DFT results

Within r²SCAN, CaRu2As2 (I4/mmm) is found to have a ħω_max of 36 meV.
Hole transport in lanthanum gold antimonide (La$_{3}$Au$_{3}$Sb$_{4}$) (No. 220) was studied in HSE06 + spin-orbit coupling, where its absolute Seebeck coefficient S(T = 600 K) at doping level N = 1e+18 cm⁻³ equals 652 μV/K, its absolute Seebeck coefficient S(T = 600 K) at doping level N = 1e+19 cm⁻³ equals 467 μV/K, its absolute Seebeck coefficient S(T = 600 K) at doping level N = 1e+20 cm⁻³ equals 273 μV/K and its absolute Seebeck coefficient S(T = 600 K) at doping level N = 1e+21 cm⁻³ equals 105 μV/K.
FeSeS (No. 31) was studied in HSE06, where its electronic contribution to the dielectric constant equals 11.4, its index of refraction (n) equals 3.37, its n$_{max}$ − n$_{min}$ equals 0.461, its below-bandgap Fresnel reflectance equals 0.294 and its electronic part of the polarisability (α$_{el}$) equals 8.31 Å³ per formula unit.
Within r²SCAN, antimony pentoxide (Sb$_{2}$O$_{5}$) (No. 65) (remark: has imaginary modes; may be too low, without LO-TO splitting) is found to have a max. phonon frequency of 1001 cm^-1.
GeB$_{4}$O$_{7}$ (No. 31) was studied in r²SCAN, where its average on-site IFC (Ge) equals 148 N/m, its average on-site IFC (B) equals 504 N/m and its average on-site IFC (O) equals 420 N/m.
NASICON-type magnesium titanium phosphate (at 300 K) was studied in r²SCAN, where its median phonon MFP for thermal transport equals 36 nm, its median group velocity of heat-carrying phonons equals 3.8 km s⁻¹ and its median phonon lifetime (heat-carrying modes) equals 5.3 ps.
Within r²SCAN, magnesium platinum fluoride (MgPtF$_{6}$) (No. 148) (at 600 K) is found to have a median phonon MFP for thermal transport of 15 nm, a median group velocity of heat-carrying phonons of 2.8 km s⁻¹ and a median phonon lifetime (heat-carrying modes) of 5.5 ps.
Within r2SCAN + spin-orbit coupling, holes in SrIn2Se2S2 (Cccm) is found to have an absolute Seebeck coefficient S(T = 600 K) at doping level N = 1e+18 cm⁻³ of 683 μV/K, an absolute Seebeck coefficient S(T = 600 K) at doping level N = 1e+19 cm⁻³ of 485 μV/K, an absolute Seebeck coefficient S(T = 600 K) at doping level N = 1e+20 cm⁻³ of 290 μV/K and an absolute Seebeck coefficient S(T = 600 K) at doping level N = 1e+21 cm⁻³ of 116 μV/K.
Holes in ThCN (C2/m) was studied in r2SCAN + spin-orbit coupling, where its absolute Seebeck coefficient S(T = 300 K) at doping level N = 1e+18 cm⁻³ equals 624 μV/K, its absolute Seebeck coefficient S(T = 300 K) at doping level N = 1e+19 cm⁻³ equals 426 μV/K, its absolute Seebeck coefficient S(T = 300 K) at doping level N = 1e+20 cm⁻³ equals 228 μV/K and its absolute Seebeck coefficient S(T = 300 K) at doping level N = 1e+21 cm⁻³ equals 54 μV/K.
rhombohedral lanthanum tungsten nitride was studied in r²SCAN, where its first-neighbor distance r(W–N) equals 1.88 Å and its first-neighbor distance r(La–N) equals 2.57 Å.
Within r²SCAN, yttrium cobalt germanide (YCoGe$_{2}$) (No. 63) is found to have a percent a-axis strain at 1% volumetric strain of 0.44, a percent change in lattice parameter b per 1% change in volume of 0.25 and a percent expansion of the c axis for 1% volume expansion of 0.31.
Electrons in DyCuOSe (P4/nmm) was studied in r2SCAN + spin-orbit coupling, where its absolute Seebeck coefficient S(T = 600 K) at doping level N = 1e+18 cm⁻³ equals -418 μV/K, its absolute Seebeck coefficient S(T = 600 K) at doping level N = 1e+19 cm⁻³ equals -228 μV/K and its absolute Seebeck coefficient S(T = 600 K) at doping level N = 1e+20 cm⁻³ equals -84 μV/K.